a-In–Ga–Zn–O with cation ratio In:Ga:Zn = 1:2:1, O atom (bonded to 2 In and 1 Ga; 3.01 Å from the defect) at interstitial H (charge -1; as H on metal; nearest metals Ga at 1.6 Å, Zn at 2.2 Å, Zn at 2.6 Å, Ga at 3.1 Å and Ga at 3.2 Å) by LAK on r2SCAN geometries (remark: such values missed their lab check; a learned potential made the glass; usually not the lowest form at this charge; includes a lasting rearrangement of the glass) -> ¹⁷O QCC (C_Q) 4.91 MHz
a-InZnO (In:Zn = 5:1), O atom (neighbours Zn at 1.99 Å (which has 4 O), In at 2.10 Å (5 O), In at 2.20 Å (5 O), In at 2.38 Å (5 O); 3.97 Å from the defect) at an O vacancy (charge +2; the missing O was bonded to 4 In; nearest metals In at 2.2 Å, In at 2.2 Å, In at 2.4 Å, In at 2.4 Å and In at 3.0 Å), 1 eV broadening applied, energy calibrant: measured ZnO peak by r2SCAN with half a core hole (remark: such values missed their lab check; a learned potential made the glass) -> O K-edge absorption threshold (taken at a cross-section of 0.25 Mb) 531.31 eV, O K-edge XAS intensity-weighted average energy (IWAE, 528–548 eV) 538.24 eV, O K-edge NEXAFS peak position (1st of 2) 533.8 eV, energy position of oxygen K-edge XANES peak 2 of 2 538.1 eV
PdSi [#62], unsupported (001) film with a thickness of 1.23 nm, made, 16-atomic-layer slab, both surfaces Si-terminated, unrelaxed spacing of 0.73 Å to the subsurface Pd layer, T = 300 K, transport along [100] by PBEsol on rescaled r2SCAN geometries (remark: not checked against measurements) -> G_ball/W 6.26 G₀/nm, ballistic conductance per unit cross-sectional area 0.398 ×10¹⁵ S/m², ratio of ballistic conductance per cross-sectional area to that of the bulk 0.658, σ/σ_bulk (same constant τ) 0.399
the aqueous cleavage of the Si-O bond of Si(OH)3-OAs(OH)2 (a cluster model of arsenic-doped oxide) by H2F3⁻, 3 further explicit waters, etchant at 1 mol/L, associative path by PBE0-D3(BJ)/SMD//B3LYP-D4 (remark: this method missed its lab check) -> Δ‡G at 25 °C (greatest increase from the reactants or any preceding local minimum) 54.2 kJ/mol, log10 of the Eyring rate constant per bond (s⁻¹) at 25 °C and 1 M etchant 3.3
4H polytype of SiC (P6₃mc) with titanium substituted for 6.25% of its carbon atoms (3.0×10²¹ dopants per cm³), ordered array of neutral impurities on quasi-cubic (k) sites, 4 nearest-neighbor Si, pure host's r2SCAN lattice, local symmetry C1h, spin-orbit coupling neglected by TASK on r2SCAN geometries (remark: not checked against measurements; the structure may be peculiar to so small a cell) -> Ev(doped) − Ev(undoped) for the lowest sublevel of the split edge -0.283 eV, VBM spectral weight (lowest split component) 37 %, doping-induced shift of the second-lowest sublevel of the split valence band edge -0.239 eV, spectral weight of the second-lowest VBM-derived level 32 %
RuSi [#221], (110)[001] shear with a fixed superimposed hydrostatic pressure of 4 GPa, other stresses relaxed to their hydrostatic values, stress and strain in excess of the hydrostatic preload by r2SCAN -> interatomic distance of the most elongated Ru-Si neighbor pair at 0% applied shear strain 2.511 Å, interatomic distance of the most elongated Ru-Si neighbor pair at 1.4% applied shear strain 2.528 Å, interatomic distance of the most elongated Ru-Si neighbor pair at 3.5% applied shear strain 2.554 Å, interatomic distance of the most elongated Ru-Si neighbor pair at 7% applied shear strain 2.603 Å, interatomic distance of the most elongated Ru-Si neighbor pair at 10.5% applied shear strain 2.660 Å
Y-doped antipolar orthorhombic Pbca HfO₂ with 12.5% Y on the cation sites and 3.12% charge-compensating O vacancies on the O sites, coherent with the (001) plane of the polar phase at +2% biaxial strain, in its own most stable orientation, one SQS supercell (Hf₂₈Y₄O₆₂) by r2SCAN+rVV10 (remark: not checked against measurements) -> energy referenced to the polar Pca21 film -20.4 meV per formula unit
hydroxylated hexagonal La2O3(0001), with 10.0 OH per nm², B atom (in B2H6; bonded to 4 H) of reacted B2H6 (rearranged), coverage 0.83 per nm² by r2SCAN ΔSCF on r2SCAN+rVV10 geometries (remark: not checked against measurements; one of several forms of this termination; the surface is metastable, as it has a lower form; other products may be lower) -> B 1s chemical shift in the initial-state approximation, referenced to boron bonded to 4 H and one B in the free B₂H₆ molecule -2.69 eV
decomposition Mo((CH₃)₃CN)2(N(CH₃)₂)2(a) → Mo(CH₃C(CH₂)(CH₃)N)((CH₃)₃CN)(N(CH₃)₂)2(a) + H(a) on pre-covered Mo(321), 5.4 CH₃ nm⁻², slab cell with a surface area of 1.67 nm² by RPBE//rev-vdW-DF2 (remark: the layer rearranges into a higher form than its reference, and a lower one may exist; an adsorbed state may be short-lived; the search may have missed a lower arrangement of the layer; the reactant is unbound in this method, so this means little) -> ETS − EIS, with the adsorbed reactant as initial state 0.65 eV
O vacancy with added H and F near the interface of monoclinic HfO2(001) on amorphous SiO2, located in the monoclinic-phase HfO₂, 0.2 Å off interface #1 by r2SCAN (remark: one site in one model; the defect moves or rebonds away from this site; includes a wider rearrangement of the stack; not checked against measurements) -> Eb (>0 bound, free-atom H and F reference), q = +2 conserved 7.00 eV, binding energy (positive if bound) relative to a free H atom and a free F atom (Fermi level at the VBM of monoclinic HfO2) 7.00 eV, binding energy (positive if bound) relative to a free H atom and a free F atom (Fermi level at mid-gap of monoclinic HfO2) 7.00 eV
subsurface interstitial C under the N-terminated ε-TaN(10-11) surface, 1.2 C atoms/nm², most stable site 2.15 to 4.3 Å deep by rev-vdW-DF2 (remark: metastable, as a structure with a displaced host atom lies lower) -> height of the carbon atom over the uppermost atoms of the pristine surface -3.85 Å, distance from the carbon atom to its nearest tantalum neighbor 2.02 Å, distance from the carbon atom to its nearest nitrogen neighbor 2.39 Å, AIM atomic charge q_C -1.26 e
interstitial Pt atom in amorphous hydrogenated silicon nitride, a-SiN:H, containing 20 at.% H, energetically preferred site of each cell, arithmetic mean over cells by r2SCAN+rVV10 on r2SCAN geometries (remark: not checked against measurements; the glass is a bond-switching model; charge or spin leaves the guest in some cells; the guest binds to a flaw of the glass in some cells; inside a band) -> (+3/+4) thermodynamic transition level above the valence band edge -0.75 eV, (+2/+3) thermodynamic transition level above the valence band edge -0.59 eV
Si₃Ge (P-4m2) doped with bismuth to 3.8×10²⁰ cm⁻³ (1.04% of the silicon sites), ordered alloy, periodic neutral dopants, 2Si+2Ge neighbor site, undoped r2SCAN lattice parameters, site sym. mm2 by r2SCAN (remark: not checked against measurements; another form is close in energy, and other methods may prefer it) -> ⟨dNN⟩ around Bi 2.646 Å, shortest bond length around Bi 2.626 Å, largest distance from Bi to a nearest neighbor 2.666 Å, off-site displacement of the bismuth atom 0.01 Å, average first-shell distance around the replaced atom in the undoped lattice 2.379 Å
O at a subsurface interstitial site of Al-terminated Al₃Ti(110), most favorable subsurface site in the 2.15–5 Å depth range for the most weakly adsorbed atom at a coverage of 5.7 O atoms per nm² (4 per supercell), the rest left on the surface by rev-vdW-DF2 (remark: this method missed its lab check on pure metals; reference state: metastable, as a structure with another adatom moved lies lower) -> energy difference ΔE with respect to O at the surface adsorption site 1.48 eV
reaction Al(N(CH3)2)2(dmap)* → Al(N(CH3)2)2* + dmap* on Al-terminated Ni2Al3(10-11), dmap: 1-dimethylamino-2-propoxide by r2SCAN+rVV10//rev-vdW-DF2 (remark: this method puts whole depositions too far uphill) -> ΔE_rxn (species adsorbed separately) -0.20 eV
CF adsorbed on Ru(0001) precovered with 9.8 O per nm², 1.02 nm² cell by optB88-vdW//rev-vdW-DF2 (remark: the same calculation in rev-vdW-DF2 missed its lab check on clean surfaces) -> formation energy taking CH₄(g), HF(g) and H₂(g) as reference states 1.77 eV, adsorption energy penalty vs. the clean surface (positive = weaker binding) 0.71 eV
α-cristobalite SiO2(101) with 4.9 single silanols per nm², band of the umbrella of CH3 bonded to In (2 modes per cell) at the reacting site after the step O-SiMe3* + InMe3 → O-InMe2* + SiMe4 (earlier: SiMe3(NMe2) binds at O-H and loses NMe2 as HNMe2), 1.6 nm² cell by r2SCAN+rVV10 (remark: not checked against measurements; the product may have lower forms) -> IIR per cell (E ⊥ surface) 1.1 km/mol
ordered Hf₀.₅Zr₀.₅O₂ [#65], interstitial gold atom by G0W0 from r2SCAN + r2SCAN relaxation energies (remark: a lower state may be missing; spin-orbit coupling matters here, and is left out; less sure for a partly filled d or f shell; the carriers may be the host's own; an unsure finite-size correction; a charge may not be stable; the host's gap may be too narrow; not converged with the cell's size; not checked against measurements) -> (+3/+4) thermodynamic transition level above the valence band edge 0.48 eV
porous methylated silica glass (SiCOH) containing two CH3 groups per three Si (modeled by Si₂₇C₁₈O₄₅H₅₄), reaction Si-CH3 + HBr → Si-Br + CH4 of one molecule with one Si-CH3 bond, scission of a representative 1.84 Å bond, with 3 O and 1 C around the attacked silicon and 3 H and 1 Si around the leaving carbon, whose other bonds lie 110°, 111° and 112° from it by r2SCAN+rVV10 (remark: this method missed its lab check on reaction energies; the glass is a bond-switching model) -> change in Gibbs free energy for reaction plus byproduct release to the gas at 1 bar per gaseous species and 25 °C -0.91 eV, change in Gibbs free energy for reaction plus byproduct release to the gas at 1 bar per gaseous species and 400 °C -0.87 eV, change in Gibbs free energy for reaction plus byproduct release to the gas at 1 bar per gaseous species and 900 °C -0.78 eV
aqueous oxidation of the Si-H bond of SiH(NH2)2-H (a cluster model of hydrogen-rich nitride or polysilazane) by peracetic acid, 3 extra explicit H2O, [etchant] = 1 M, multistep oxidation pathway by ωB97M-V/C-PCM//B3LYP-D4 (remark: this method missed its lab check; probably overstates the barrier, as another protonated group would leave first) -> Δ‡G at 25 °C (greatest increase from the reactants or any preceding local minimum) 57.4 kJ/mol, log10 of the Eyring rate constant per bond (s⁻¹) at 25 °C and 1 M etchant 2.7
ordered Mg₀.₅Zn₀.₅O [#26], interstitial silver atom, chemically ordered alloy by HSE06 (remark: a lower state may be missing; this method missed its lab check on levels) -> ZPL of the conduction-band-to-defect transition (initial charge state +2) 3.53 eV, Franck–Condon relaxation energy on electron trapping by the +2 charge state 1.01 eV, peak photon energy emitted if electron capture by the +2 charge state is radiative 2.51 eV, PL band width W(300 K) for electron capture by the +2 state 0.61 eV
a-GaZnO (Ga:Zn = 5:1), O atom (bonded to 2 Ga and 1 Zn; 2.84 Å from the defect) at an O vacancy holding two H (charge 0; as two H on metals; the missing O was bonded to 3 Ga; nearest metals Ga at 1.8 Å, Ga at 2.1 Å, Ga at 2.2 Å, Ga at 3.1 Å and Zn at 3.4 Å) by HSE06 on r2SCAN geometries (remark: such values missed their lab check; a learned potential made the glass) -> ¹⁷O QCC (C_Q) 4.69 MHz
cubic diamond (C), cadmium on a lattice site, -1 charge state, S = 1/2, near-C3v symmetry by DD-PBE0 on HSE06 geometries -> spin population summed over all C atoms 0.88 electrons, spin population summed over all Cd atoms 0.12 electrons
bixbyite In₂O₃ [#206], tellurium atom occupying an oxygen lattice site, net magnetization 1 μB (q = +3), 0 μB (q = +2), metastable geometry for q = +2 by HISS (remark: it has rearranged away from the named sites; one charge is never the lowest (negative U)) -> ΔQ (+3/+2) 5.40 amu^½ Å, peak atomic displacement for the +3/+2 charge-state pair 0.43 Å